Fe6Ga2Al in C2/m, neutral Al-on-Fe antisite (next to 1 Al, 9 Fe and 4 Ga), 27-atom cell; r²SCAN+rVV10; density of states within about 0.4 eV of the Fermi level: 0.410 states/eV per atom; spin polarisation near the Fermi level: -35.86 %; net spin moment of the cell: 42.02 μB; largest spin moment on one atom: 2.738 μB
CuAlGe in F-43m; MS0; density of states within about 0.4 eV of the Fermi level: 0.255 states/eV per atom